Computed values

According to r2SCAN+rVV10, a freestanding polar orthorhombic (Pmn2_1) HfO₂ (011) slab with 5 cation layers (indexed on a 3.4 × 5.1 × 3.8 Å cell, at -3% biaxial strain, bare, faces named by its polarization as cut) (remark: this method missed its lab check; the film left that phase as it relaxed, and what it became depends on the search) has a relative change in interlayer spacing from the bulk value for cation layers 1 and 2 (layer 1 at the positive face of the polarisation) of 2.9 %, a relative change in interlayer spacing from the bulk value for cation layers 2 and 3 (layer 1 at the positive face of the polarisation) of 3.5 %, a relative change in interlayer spacing from the bulk value for cation layers 3 and 4 (layer 1 at the positive face of the polarisation) of 3.5 % and a relative change in interlayer spacing from the bulk value for cation layers 4 and 5 (layer 1 at the positive face of the polarisation) of 2.9 %.